Computed values

Tm3U2O10 (C2/m) was studied in r2SCAN+U, where its electron occupation of the 2p subshell per oxygen atom equals 4.7 and its O 2p-band center vs. VBM (occupied states) equals -3.57 eV.
Within r2SCAN, ZrTi₄Ga₂ (Cmmm) is found to have an electron occupation of the 4d subshell per zirconium atom of 3.0, a band center ε_4d − EF of occupied Zr states of -1.44 eV, an electron occupation of the 3d subshell per titanium atom of 2.9, a band center ε_3d − EF of occupied Ti states of -1.16 eV, an electron occupation of the 4s subshell per gallium atom of 1.1 and a band center ε_4s − EF of occupied Ga states of -6.70 eV.
Within r2SCAN, Ta₃Mo (P4/nmm) is found to have an electron occupation of the 5d subshell per tantalum atom of 4.0, a band center ε_5d − EF of occupied Ta states of -1.83 eV, an electron occupation of the 4d subshell per molybdenum atom of 5.4 and a band center ε_4d − EF of occupied Mo states of -1.93 eV.
BaHfTe3 (Pnma) was studied in r2SCAN+rVV10, where its electron occupation of the 5p subshell per barium atom equals 6.0, its Ba 5p-band center vs. VBM (occupied states) equals -13.66 eV, its electron occupation of the 5d subshell per hafnium atom equals 2.7, its electron occupation of the 5s subshell per tellurium atom equals 1.8, its Te 5s-band center vs. VBM (occupied states) equals -10.94 eV and its electron occupation of the 5p subshell per tellurium atom equals 4.8.